Within r2SCAN, an H atom (neighbours Ga at 1.68 Å (which has 4 O), Zn at 1.97 Å (2 O); nearest O at 2.55 and 2.59 Å) at an O vacancy holding one H (charge -1; as H on metal; the missing O was bonded to 1 In, 1 Ga and 1 Zn; nearest metals Zn at 1.5 Å, Ga at 1.9 Å, In at 2.2 Å, Zn at 2.7 Å and In at 3.1 Å) in low-density amorphous InGaZnO₄ (5.24 g/cm³) (remark: such values missed their lab check, which had only other elements; a learned potential made the glass; metals trap two of the electrons, and in HSE06 such forms are almost never as stable as charge +1) is found to have a quadrupole coupling C_Q of ²H of 0.051 MHz and a field-gradient asymmetry η of 0.22.
An H atom (neighbours In at 1.84 Å (which has 5 O), In at 2.12 Å (5 O); nearest O at 2.61 and 2.63 Å) at interstitial H (charge -1; as H on metal; nearest metals In at 1.8 Å, In at 2.1 Å, In at 2.8 Å, In at 2.8 Å and In at 2.8 Å) in amorphous In-Ga-Zn oxide (In:Ga:Zn = 10:1:1) was studied in LAK on r2SCAN geometries (remark: such values missed their lab check, which had only other elements; a learned potential made the glass; usually not the lowest form at this charge), where its quadrupole coupling C_Q of ²H equals 0.040 MHz and its field-gradient asymmetry η equals 0.58.
An H atom (of a hydroxyl; nearest O at 0.988 and 1.82 Å; its O has In at 2.17 Å (which has 6 O), In at 2.26 Å (5 O), In at 2.46 Å (6 O)) at interstitial H (charge -1; as a hydroxyl; nearest metals Zn at 2.5 Å, In at 2.6 Å, In at 2.6 Å, Zn at 2.9 Å and Ga at 3.0 Å) in amorphous In-Ga-Zn oxide (In:Ga:Zn = 2:2:1) was studied in LAK on r2SCAN geometries (remark: such values missed their lab check, which had only other elements; a learned potential made the glass; metals trap two of the electrons, and in HSE06 such forms are almost never as stable as charge +1; includes a lasting rearrangement of the glass), where its quadrupole coupling C_Q of ²H equals 0.227 MHz and its field-gradient asymmetry η equals 0.06.
Within r2SCAN, an H atom (of a hydroxyl; nearest O at 0.977 and 2.32 Å; its O has In at 2.29 Å (which has 6 O), In at 2.32 Å (5 O), In at 2.37 Å (4 O)) at interstitial H (charge -1; as a hydroxyl; nearest metals In at 2.7 Å, In at 2.8 Å, In at 2.8 Å, Ga at 2.9 Å and Zn at 3.3 Å) in amorphous In-Ga-Zn-O (In:Ga:Zn = 3:1:2) (remark: such values missed their lab check, which had only other elements; a learned potential made the glass; it may ionize in a larger cell; metals trap two of the electrons, and in HSE06 such forms are almost never as stable as charge +1) is found to have a quadrupole coupling C_Q of ²H of 0.271 MHz and a field-gradient asymmetry η of 0.01.